Calculated properties

1. RbScO2 [No. 166], holes in the valence band: r²SCAN with spin–orbit coupling Seebeck coefficient at 600 K and a carrier concentration of 1e+18 cm⁻³ 844 uV/K, Seebeck coefficient at 600 K and a carrier concentration of 1e+19 cm⁻³ 646 uV/K, Seebeck coefficient at 600 K and a carrier concentration of 1e+20 cm⁻³ 448 uV/K, Seebeck coefficient at 600 K and a carrier concentration of 1e+21 cm⁻³ 251 uV/K
2. MnNbO4 [C2/m], at 600 K: r²SCAN+U median speed of the phonons responsible for heat conduction along the easiest heat-flow direction 2.7 km s⁻¹, median heat-carrier lifetime in the most thermally conductive direction 2.9 ps
3. Mn5TiO12 [No. 12]: r²SCAN+U+rVV10 and HSE06 frequency ω of the strongest infrared-active mode 464 cm⁻¹, integrated IR intensity (strongest peak) 4440 km/mol, IR intensity summed over all modes 20761 km/mol, highest longitudinal-optic (LO) polar mode frequency 728 cm⁻¹
4. pyrite-type GeN2, holes in the valence band: r²SCAN with spin–orbit coupling Seebeck coefficient at 900 K and a carrier concentration of 1e+18 cm⁻³ 718 uV/K, Seebeck coefficient at 900 K and a carrier concentration of 1e+19 cm⁻³ 520 uV/K, Seebeck coefficient at 900 K and a carrier concentration of 1e+20 cm⁻³ 323 uV/K, Seebeck coefficient at 900 K and a carrier concentration of 1e+21 cm⁻³ 140 uV/K
5. BiS2 [No. 4], conduction electrons: r²SCAN with spin–orbit coupling (remark: The undoped crystal's own electrons and holes change the coefficient by 10 μV/K or more up to 10¹⁹ per cm³ at 900 K, and the second set's often at heavier doping and lower temperature too. Those values hang on the gap, and on giving electrons and holes the same relaxation time. r2SCAN usually makes a gap too narrow. HSE06 gives these bands a gap of 0.96 eV) Seebeck coefficient at 900 K and a carrier concentration of 1e+18 cm⁻³ -247 uV/K, Seebeck coefficient at 900 K and a carrier concentration of 1e+19 cm⁻³ -369 uV/K, Seebeck coefficient at 900 K and a carrier concentration of 1e+20 cm⁻³ -219 uV/K, Seebeck coefficient at 900 K and a carrier concentration of 1e+21 cm⁻³ -96 uV/K
6. NaZnF3 [Pnma], electrons: HSE06 with spin–orbit coupling maximum PF/τ at room temperature 2.9 ×10¹⁰ W/(m K² s), maximum PF/τ at 600 K 8.3 ×10¹⁰ W/(m K² s), maximum PF/τ at 900 K 15 ×10¹⁰ W/(m K² s)
7. MnInCrO4 [No. 74], at a temperature of 300 K: r²SCAN+U lattice thermal conductivity κ_L 22 W/mK, k_L (no isotope scattering) 22 W/mK, lattice thermal conductivity of a polycrystal with 100 nm grains 8.9 W/mK, phonon thermal diffusivity 8.3 mm²/s, volumetric heat capacity at constant volume 2.68 MJ/(m³ K), heat-capacity-weighted anharmonic phonon linewidth as a percentage of frequency 0.98
8. Bi3CuS5 [No. 12], conduction electrons: HSE06 with spin–orbit coupling Seebeck coefficient at 600 K and a carrier concentration of 1e+18 cm⁻³ -181 uV/K, Seebeck coefficient at 600 K and a carrier concentration of 1e+19 cm⁻³ -303 uV/K, Seebeck coefficient at 600 K and a carrier concentration of 1e+20 cm⁻³ -124 uV/K, Seebeck coefficient at 600 K and a carrier concentration of 1e+21 cm⁻³ -34 uV/K
9. Li2FeF5 [No. 15]: r²SCAN+U heat capacity per unit mass at constant volume and 298 K 0.995 J/(g K)
10. spinel Y2CdSe4, at a temperature of 300 K: r²SCAN+rVV10 upper cut-off frequency enclosing 50% of the integrated spectral thermal conductivity κ(ω) for 100 nm grains 42 cm⁻¹, upper cut-off frequency enclosing 90% of the integrated spectral thermal conductivity κ(ω) for 100 nm grains 125 cm⁻¹
11. Sn(PO4)F [No. 62], holes in the valence band: HSE06 with spin–orbit coupling Seebeck coefficient at room temperature and a carrier concentration of 1e+18 cm⁻³ 762 uV/K, Seebeck coefficient at room temperature and a carrier concentration of 1e+19 cm⁻³ 564 uV/K, Seebeck coefficient at room temperature and a carrier concentration of 1e+20 cm⁻³ 365 uV/K, Seebeck coefficient at room temperature and a carrier concentration of 1e+21 cm⁻³ 165 uV/K
12. LaY3V4O16 [No. 21], at a temperature of 300 K: r2SCAN upper cut-off frequency enclosing 50% of the integrated spectral thermal conductivity κ(ω) for 100 nm grains 76 cm⁻¹, upper cut-off frequency enclosing 90% of the integrated spectral thermal conductivity κ(ω) for 100 nm grains 200 cm⁻¹
13. As2Se3 [R-3m]: HSE06 electronic dielectric constant 25.1, optical index n 5.01, birefringence Δn 1.868, optical reflectivity at photon energies below E_g 0.445, clamped-ion polarisability 24.5 Å³ per formula unit; vs experimental value: As2Se3 (amorphous): refractive index = 2.81 (at 1560 nm, fiber core glass); As2Se3 (phase not stated): electronic permittivity = 8.8 (along c, 300 K)
14. CdAlAsSe [No. 160]: r²SCAN with spin–orbit coupling Seebeck coefficient at zero doping and T = 900 K -610 uV/K
15. K3PO4 [No. 62]: r2SCAN Frohlich constant for electrons 3.85, electron polaron binding energy 170 meV, polaron-renormalized electron effective mass 1.4 m₀, averaged LO-phonon energy E_LO 42 meV
16. SnTa(PO4)3 [No. 161]: r2SCAN NLO coefficient d_powder 1.21 pm/V, largest nonlinear optical coefficient d with fundamental and second harmonic polarised in the same direction 1.84 pm/V, Miller's delta 0.191 pm/V
17. SrRh2(SeO3)4 [P2/m]: r²SCAN with spin–orbit coupling σ/τ in the direction of maximum conductivity at zero doping and T = 900 K 0.00077 ×10¹⁸ per Ω m s, undoped σ/τ along the second-best conducting axis at 900 K 9.9e-05 ×10¹⁸ per Ω m s, undoped electrical conductivity over relaxation time along the third principal axis at 900 K 6.4e-05 ×10¹⁸ per Ω m s
18. BaPt2Al5 [Immm]: r2SCAN plasma frequency along the a axis 5.8 eV, plasma energy ħω_p in the b direction 4.0 eV, plasma frequency ω_p along c 4.3 eV
19. NdZnAsO [No. 129], at a temperature of 600 K: r2SCAN frequency ω at which the normalized cumulative κ_L reaches 50% 63 cm⁻¹, frequency ω at which the normalized cumulative κ_L reaches 90% 390 cm⁻¹
20. Na2Dy2B2TeO10 [No. 14]: r2SCAN mean Na on-site force constant 43 N/m, mean Dy on-site force constant 262 N/m, mean B on-site force constant 622 N/m, mean Te on-site force constant 765 N/m, mean O on-site force constant 288 N/m
21. CaGaO(BO3) [Ccc2], at 600 K: r2SCAN single-grain lattice thermal conductivity κ_l (a axis, 100 nm grain) 1.6 W/mK, intragrain lattice thermal conductivity along b for a grain size of 100 nm 1.4 W/mK, κ_L ∥ c (within one 100 nm grain) 2.0 W/mK
22. Ba4Al5 [No. 194]: r2SCAN mean Ba on-site force constant 47 N/m, mean Al on-site force constant 69 N/m
23. Bi2IrO6 [No. 7], at a temperature of 300 K: r2SCAN single-grain lattice thermal conductivity κ_l (a axis, 100 nm grain) 0.93 W/mK, intragrain lattice thermal conductivity along b for a grain size of 100 nm 2.1 W/mK, κ_L ∥ c (within one 100 nm grain) 2.5 W/mK
24. SrPtIn2 [No. 63]: r2SCAN relative increase in electrical resistivity with temperature at room temperature 0.34 % per K, volume resistivity at 77 K 4.5 μΩ-cm, ρ_wire (8 nm, 300 K, best of three axes) 31 μΩ-cm, current-weighted electron mean free path at room temperature 9.5 nm, Drude momentum relaxation time at room temperature 12 fs, electronic contribution to the thermal conductivity at room temperature (Wiedemann–Franz law) 34 W/mK